DFT results

Q: What does r2SCAN + dilute-defect thermodynamics give for MoSi2 in I4/mmm (0.2 at.% excess Mo) (remark: this method missed its lab check on diffusion in compounds; a lower path may exist; may not be converged with the cell's size)?
A: The effective activation energy at 300 °C of diffusion by the Si antisite-vacancy pair, formation plus migration (in the basal plane) is 17.55 eV and the effective activation energy at 300 °C of diffusion by the Mo interstitial, formation plus migration (in the basal plane) is 7.27 eV.